DFT results

At the PBEsol on HSE06 geometries level, Al on Ti's site next to Ga on Ti's site in rutile TiO2 in P42/mnm (charge -1, spin 1/2, about C1 symmetry, nucleus: Ti with 6 O at 1.82 to 2.19 Å, 2.19 Å from the atom with the most spin) (remark: this charge is never the stable one) shows a ⁴⁷Ti isotropic hyperfine coupling constant of 1.68 MHz, an axial component of the ⁴⁷Ti hyperfine tensor, (A∥ − a_iso)/2 of -0.14 MHz, an e²qQ/h of ⁴⁷Ti of -8.35 MHz and a ∫(ρ↑ − ρ↓) dV over the atom's Voronoi cell of -0.017 electrons.
At the PBEsol on HSE06 geometries level, the Ti_Hf–Al_Si pair in hafnon (HfSiO4) (charge +2, spin 3/2, about C1 symmetry, nucleus: Ti with 7 O at 1.93 to 2.30 Å, part of the defect, 4.64 Å from the atom with the most spin) (remark: transition-metal guests' couplings missed their lab check; much of the isotropic part may be the PAW potential's error; the orbital term is left out, and may be large) shows a ⁴⁷Ti isotropic hyperfine coupling constant of 1.04 MHz.
According to r²SCAN on HSE06 geometries, Si on Hf's site next to Ti on Hf's site in HfO2 in Pca21 (charge -3, spin 3/2, about C1 symmetry, nucleus: Ti with 7 O at 2.19 to 2.40 Å, part of the defect and with the most spin) (remark: transition-metal guests' couplings missed their lab check; a state with opposed spins is lower; the ground state is unsure; much of the isotropic part may be the PAW potential's error; the electron may be partly the host's own; the orbital term is left out, and may be large; in a test radical the isotropic part was over 25% off the all-electron value) has a ⁴⁷Ti isotropic hyperfine coupling constant of 13.4 MHz.
According to hybrid DFT (HSE06), Ti on Hf's site next to interstitial H in HfZrO4 in Pc (polar orthorhombic phase, Hf and Zr in alternate (001) planes, charge 0, spin 1/2, about C1 symmetry, nucleus: Ti with 7 O at 2.08 to 2.36 Å and 1 H at 2.30 Å, part of the defect and with the most spin) (remark: transition-metal guests' couplings missed their lab check; much of the isotropic part may be the PAW potential's error; the orbital term is left out, and may be large) has a ⁴⁷Ti isotropic hyperfine coupling constant of 45.1 MHz.
According to DD-PBE0 on HSE06 geometries, the Ti_Al–Sc_Al pair in AlN (charge 0, spin 1/2, about Cs symmetry, nucleus: Ti with 4 N at 1.96 to 2.04 Å, part of the defect and with the most spin) (remark: transition-metal guests' couplings missed their lab check; much of the isotropic part may be the PAW potential's error; the orbital term is left out, and may be large) has a ⁴⁷Ti isotropic hyperfine coupling constant of 34.5 MHz.
At the DD-PBE0 on HSE06 geometries level, Tc on Ti's site in tetragonal SrTiO3 in I4/mcm (charge +2, spin 1/2, about C1 symmetry, nucleus: Ti with 6 O at 1.89 to 2.01 Å, 3.94 Å from the atom with the most spin) (remark: hardly checked against measurements for such a metal; some of the distortion may be the host's own) shows a ⁴⁷Ti isotropic hyperfine coupling constant of 0.89 MHz and an axial component of the ⁴⁷Ti hyperfine tensor, (A∥ − a_iso)/2 of 0.10 MHz.
According to DD-PBE0 on HSE06 geometries, the Ti_Ga–C_O pair in beta-Ga2O3 in C2/m (charge 0, spin 1/2, on the Ga site with 6 O at a mean 2.00 Å and the O site with 3 Ga at a mean 1.87 Å, about Cs symmetry, nucleus: Ti with 1 C at 1.91 Å and 5 O at 1.92 to 2.15 Å, part of the defect, 1.91 Å from the atom with the most spin) (remark: transition-metal guests' couplings missed their lab check; this charge is never the stable one; much of the isotropic part may be the PAW potential's error; the orbital term is left out, and may be large) has a ⁴⁷Ti isotropic hyperfine coupling constant of 4.69 MHz.
According to hybrid DFT (HSE06), the Ti_Si–O_C pair in 4H-SiC in P63mc (4H polytype, charge -1, spin 1/2, on the hexagonal site of C and the quasi-cubic site of Si, about Cs symmetry, nucleus: Ti with 1 O at 2.04 Å, 3 C at 2.07 to 2.30 Å and 1 Si at 2.61 Å, part of the defect and with the most spin) (remark: transition-metal guests' couplings missed their lab check; much of the isotropic part may be the PAW potential's error; the orbital term is left out, and may be large) has a ⁴⁷Ti isotropic hyperfine coupling constant of 23.4 MHz.